{"formula": "CO7SiY2", "sg": "P-1, No. 2", "lab value": "density = 4.47 g/cm³ (iimoriite)", "xc": "DFT (r2SCAN)", "density [g/cm³]": 4.36, "energy above competing phases [meV/atom]": -25, "cohesive energy [eV/atom]": 6.79}
{"formula": "GdKNaS4Sc", "sg": "P2_1/c, No. 14", "xc": "DFT (r2SCAN)", "density [g/cm³]": 3.52, "energy above competing phases [meV/atom]": 22, "cohesive energy [eV/atom]": 4.78}
{"formula": "silicon carbide (SiC)", "sg": "Pmn2_1, No. 31", "lab value": "SiC (phase not stated): cohesive energy = 1230 kJ/mol, or 6.374 eV per atom (enthalpy of atomization); SiC (α (6H), P63mc): density = 3.2 g/cm³", "xc": "DFT (r2SCAN)", "density [g/cm³]": 3.18, "energy above competing phases [meV/atom]": 39, "cohesive energy [eV/atom]": 6.40}
{"formula": "Mg3OPb", "sg": "Pm-3m, No. 221", "xc": "r2SCAN+rVV10", "density [g/cm³]": 5.96, "energy above competing phases [meV/atom]": 205, "cohesive energy [eV/atom]": 3.38, "states at Fermi level [per eV per atom]": 0.07}
{"formula": "HfMg4N4", "sg": "Cmcm, No. 63", "xc": "DFT (r2SCAN)", "density [g/cm³]": 4.76, "energy above competing phases [meV/atom]": 118, "cohesive energy [eV/atom]": 4.74}
{"formula": "CaGeO3 wollastonite", "sg": "P-1", "lab value": "density = 3.75 g/cm³ (wollastonite type)", "xc": "DFT (r2SCAN)", "density [g/cm³]": 3.69, "energy above competing phases [meV/atom]": 12, "cohesive energy [eV/atom]": 5.42}
{"formula": "ScAl16N17", "sg": "Cmc21", "xc": "DFT (r2SCAN)", "density [g/cm³]": 3.29, "energy above competing phases [meV/atom]": 27, "cohesive energy [eV/atom]": 5.84}
{"formula": "ZnNiO2", "sg": "R-3m", "xc": "r2SCAN+U", "density [g/cm³]": 6.86, "energy above competing phases [meV/atom]": 61}